{"formula": "silanol-terminated SiO2 (α-cristobalite, (101) face) with 4.9 single ≡Si–OH sites per nm²", "case": "O atom (in Cl2HHfO; bonded to H and Hf; accepting an H bond from O) of the adsorbed product of the step O-HfCl3* + H2O → O-HfCl2(OH)* + HCl (earlier: HfCl4 binds at O-H and loses Cl as HCl), areal coverage of 0.61 per square nanometer", "xc": "PBEsol ΔSCF on r²SCAN+rVV10 geometries", "remark": "its lab check passed, but had no case like this; the product may have lower forms", "O 1s binding energy (referenced to the vacuum level of the adsorbate-free surface, calibrated to one measured line) [eV]": 538.07, "XPS chemical shift of O 1s from the substrate component [eV]": 0.13}
{"formula": "surface-hydroxylated (0001) α-Al2O3 (areal density of bridging OH = 15.3 nm⁻²)", "case": "surface O atom (bonded to 2 Al, and to Zr of the adsorbate; accepting an H bond from O; level with the adsorbate-free surface's top heavy atom) beside the adsorbed product of the step O-H* + ZrCp(NMe2)3 → O-Zr(C5H5)(NMe2)2* + HNMe2, areal coverage of 0.73 per square nanometer", "xc": "r²SCAN ΔSCF on r²SCAN+rVV10 geometries", "remark": "its lab check passed, but had no case like this; the product may have lower forms", "O 1s binding energy (referenced to the vacuum level of the adsorbate-free surface, calibrated to one measured line) [eV]": 533.36, "XPS chemical shift of O 1s from the substrate component [eV]": -0.88, "O 1s initial-state shift vs. the substrate line [eV]": -0.57, "O 1s XPS shift due to final-state effects, measured from the substrate's own peak [eV]": -0.31}
{"formula": "hydroxylated monoclinic HfO2(-111), with 2.3 terminal OH and 2.3 bridging OH per nm²", "case": "surface O atom (bonded to H and Hf, and to Si of the adsorbate; 0.3 Å above the adsorbate-free surface's top heavy atom) beside intact adsorbed SiCl4, coverage 0.76 per nm²", "xc": "PBEsol ΔSCF on r²SCAN+rVV10 geometries", "remark": "its lab check passed, but had no case like this; at best metastable, as a reacted form is lower", "O 1s binding energy (referenced to the vacuum level of the adsorbate-free surface, calibrated to one measured line) [eV]": 538.17, "XPS chemical shift of O 1s from the substrate component [eV]": 2.82}